Simulation summary

With r2SCAN+U, we obtain for Nb8RhCo7La8Ca8O48 in P1, no. 1 a calculated band gap of 1.07 eV.
With r²SCAN, we obtain for the (121) surface of Li4Tb3Sn4 in Immm (remark: on (121), N next to Li and Tb, H to Sn and Tb) an energy of NH3's fragments side by side in r2SCAN of -1.32 eV.
Calculations on Mg2InTaO6 in R3 with HSE yield a least vertical distance from the electrons' band to the next, near its edge, in HSE06, up to 5 eV of 0.79 eV.
With r²SCAN, we obtain for nickel sulfate(112) in Cmcm, no. 63 an ionization energy of 7.75 eV.